DD-r²SCAN run on diamond cubic Si (Fd-3m), Sn on Si's site next to interstitial H, net spin 0 μB at charge +1 and 1 μB at charge 0, in a metastable form at charge 0 (remark: one charge is never the lowest (negative U); such values missed their lab check) finished: relaxation energy (charge +1, from the geometry of charge 0) = 0.06 eV, Huang Rhys factor (charge +1, from the geometry of charge 0) = 5.3, effective phonon energy (charge +1, along the +1/0 configuration coordinate) = 12 meV, relaxation energy (charge 0, from the geometry of charge +1) = 0.05 eV, Huang Rhys factor (charge 0, from the geometry of charge +1) = 3.8, effective phonon energy (charge 0, along the +1/0 configuration coordinate) = 14 meV
DD-r²SCAN run on monoclinic zirconium(IV) oxide, zirconium-site ruthenium, net spin 3 μB at charge +1 and 2 μB at charge 0 (remark: such values missed their lab check) finished: relaxation energy (charge +1, from the geometry of charge 0) = 0.83 eV, Huang Rhys factor (charge +1, from the geometry of charge 0) = 15, effective phonon energy (charge +1, along the +1/0 configuration coordinate) = 47 meV, relaxation energy (charge 0, from the geometry of charge +1) = 0.87 eV, Huang Rhys factor (charge 0, from the geometry of charge +1) = 16, effective phonon energy (charge 0, along the +1/0 configuration coordinate) = 48 meV